Computed values

| compound | symmetry | case | method | remark | ⁹³Nb Fermi contact hyperfine coupling a_iso [MHz] | anisotropic hyperfine constant b of ⁹³Nb (A∥ = a + 2b) [MHz] |
|---|---|---|---|---|---|---|
| monoclinic ZrO2 | P21/c | Nb on Zr's site next to interstitial O, charge 0, spin 1/2, about C1 symmetry, nucleus: Nb with 7 O at 1.92 to 2.39 Å, part of the defect, 3.72 Å from the atom with the most spin | PBEsol on HSE06 geometries | transition-metal guests' couplings missed their lab check; this charge is never the stable one | 0.12 | 0.41 |